At the TPSS level, intermetallic AuZn₅ (space group P4/mmm) (remark: doubtful: it includes the strain energy of another functional's geometry) shows a total energy with respect to the Cmmm structure of 42.63 meV per atom.